First-principles data

- Sc4O (space group Cmce), (110) face: r2SCAN γ_surf 1.38 J/m2